BaAg₂CuV₂O₈ [#2] | r²SCAN | formation enthalpy: -2.00 eV/atom
Eu2AtF3 [P-3m1] | r2SCAN+rVV10 | formation enthalpy: -3.50 eV/atom